First-principles data

BEEF-vdW predicts that Cu2ZnCdGa2S6 (space group P1) (-2.4% biaxial strain in the (001) plane) has a hole mass (harmonic mean over directions) of 0.491 m_e. r2SCAN+rVV10 gives TiPt2S6 (space group P-31m) a hole mass (harmonic mean over directions) of 0.559 m_e. AK13 gives hexagonal Al2LiAgO4 (space group P-6m2, hexagonal) (remark: doubtful) a hole mass (harmonic mean over directions) of 3.564 m_e. r2SCAN+D3(BJ)-ATM gives monoclinic C18H8N4O2 (space group C2/m, monoclinic) (uniaxially strained by +2% along [100], zero transverse strain) (remark: doubtful) a hole mass (harmonic mean over directions) of 1.980 m_e. r2SCAN predicts that rhombohedral Y3AlO6 (space group R3, rhombohedral) (pressurized to 6 GPa) (remark: doubtful) has a hole mass (harmonic mean over directions) of 2.180 m_e. SCAN+rVV10 gives rhombohedral BaLi4P2 (space group R-3m, rhombohedral) (remark: doubtful: the cell isn't fully relaxed) a hole mass (harmonic mean over directions) of 0.529 m_e. r2SCAN gives GeSc2S4 (space group Cccm) a hole mass (harmonic mean over directions) of 0.423 m_e and an energy relative to the I-4m2 order of 11.92 meV/atom. MS0 gives tetragonal bismuth antimonate (space group I41/amd, tetragonal) a hole mass (harmonic mean over directions) of 0.682 m_e. HISS gives monoclinic C14H18Ag2Cl4N2 (space group C2/m, monoclinic) (-3% biaxial strain parallel to (001)) (remark: doubtful) a hole mass (harmonic mean over directions) of 2.213 m_e. r2SCAN gives cubic SrCaOsH6 (space group F-43m, cubic) (remark: doubtful) a hole mass (harmonic mean over directions) of 6.782 m_e. PBEsol+D3(BJ) predicts that monoclinic C5H4N2S2 (space group P21/m, monoclinic) (remark: doubtful) has a hole mass (harmonic mean over directions) of 3.440 m_e. r2SCAN predicts that orthorhombic Mg2WO5 (space group Cmcm, orthorhombic) has a hole mass (harmonic mean over directions) of 1.769 m_e and a median energy of the optical transitions of 6.752 eV. SCAN gives tetragonal hafnium germanate (space group P-4m2, tetragonal) (remark: doubtful) a hole mass (harmonic mean over directions) of 1.624 m_e. r2SCAN+D3(BJ) predicts that Al6Se5S (space group P3m1) (+3% biaxial strain in the (0001) plane, other dimensions held) has a hole mass (harmonic mean over directions) of 0.567 m_e, an energy relative to the unstrained cell of 16.82 meV/atom and a mean in-plane stress, positive in tension of 3.526 GPa. r2SCAN+D3(BJ) predicts that monoclinic TiS2Br2 (space group C2/m, monoclinic) has a hole mass (harmonic mean over directions) of 2.649 m_e. PBEsol gives monoclinic CsTaI6 (space group C2/m, monoclinic) a hole mass (harmonic mean over directions) of 0.483 m_e. LDA+U gives monoclinic cobalt(II) niobate (space group C2/m, monoclinic) (remark: doubtful) a hole mass (harmonic mean over directions) of 3.290 m_e. rVV10 predicts that orthorhombic C6H18AlCl3N2 (space group Pnma, orthorhombic) (ε_[100] = +2%, uniaxial) (remark: doubtful) has a hole mass (harmonic mean over directions) of 2.985 m_e. PBEsol+D3 predicts that C5H5BrClN (space group Pca21) (remark: doubtful) has a hole mass (harmonic mean over directions) of 5.347 m_e. r2SCAN+D3(BJ) predicts that triclinic tungsten sulfide tetrabromide (space group P-1, triclinic) (pressurized to 2 GPa) (remark: doubtful) has a hole mass (harmonic mean over directions) of 1.277 m_e. PBEsol predicts that Ba2SnTe3 (space group C2/c) (remark: doubtful) has a hole mass (harmonic mean over directions) of 1.236 m_e. LAK predicts that Ag2CdSiS3Te (space group Cm) (+2.4% biaxial strain in the (001) plane) has a hole mass (harmonic mean over directions) of 0.902 m_e, an energy relative to the unstrained cell of 4.935 meV/atom and a mean in-plane stress, positive in tension of 1.252 GPa. PBEsol+D3 gives beta-tetrathiafulvalene (C6H4S4) (pressurized to 3 GPa) a hole mass (harmonic mean over directions) of 1.919 m_e. rVV10 gives monoclinic C10H12N2 (space group P21/c, monoclinic) (pressurized to 1.5 GPa) a hole mass (harmonic mean over directions) of 1.669 m_e.